## amorphous multicomponent oxide with In, Ga and Zn cations in a mole ratio of 3:1:1, In atom (with a share of the trapped electrons; neighbours O at 2.14, 2.16, 2.24 and 2.30 Å; nearest metal In at 2.91 Å; 1.85 Å from the defect) at an O vacancy with one H 3.4 Å away (charge -1; as H on metal; the missing O was bonded to 2 In, 1 Ga and 1 Zn; the metals nearest to the vacant site are In at 1.9 Å, In at 1.9 Å, In at 2.5 Å, Zn at 2.5 Å and Ga at 3.3 Å)
r2SCAN ΔSCF results
remark: not checked against measurements; a learned potential made the glass; metals trap two of the electrons, and in HSE06 such forms are almost never as stable as charge +1; without the cell's charged background, about 0.2 eV higher per unit of positive charge
ΔBE(In 3d) relative to the In mean in the defect-free film: -0.26 eV

## SiH2I2(ads) → SiH2I(ads) + I(ads) on Mo3Si(110) (Si termination, Br precoverage 7.4 nm⁻²), slab area 1.35 × 10⁻¹⁴ cm² per cell
rev-vdW-DF2 results
remark: not checked against measurements; the layer rearranges into a higher form than its reference, and a lower one may exist
reaction energy relative to isolated adsorbed species, without coadsorbate interactions: 0.99 eV

## amorphous InZnO_x (In/Zn = 2/1), O atom (bonded to 2 In and 2 Zn; 3.91 Å from the defect) at interstitial H (charge -1; as a hydroxyl; nearest metals In at 2.2 Å, In at 2.5 Å, Zn at 2.5 Å, In at 2.9 Å and Zn at 3.2 Å)
r2SCAN meta-GGA results
remark: not checked against measurements; a learned potential made the glass; it may ionize in a larger cell; metals trap two of the electrons, and in HSE06 such forms are almost never as stable as charge +1; without the cell's charged background, about 0.2 eV higher per unit of positive charge; with the core hole its sign may differ
initial-state O 1s core-level shift (CLS) from the mean O binding energy in the defect-free film: 0.21 eV
defect-induced initial-state shift in the O 1s binding energy of the same atom: 0.07 eV

## isolated slab of 6 cation layers cleaved from bulk rutile TiO2 (P42/mnm) along the (110) plane, dopants in the surface cation layer: 1 Zr for Ti in a bare 2×1 cell of 38 Å²
PBEsol on r2SCAN+rVV10 geometries results
remark: not checked against measurements
solution energy (taking up monoclinic ZrO2 and giving off rutile TiO2): 0.703 eV per Zr
ΔE_vac(doped) − ΔE_vac(undoped) with ΔE_vac taken as dopant-side face minus far face: -0.32 eV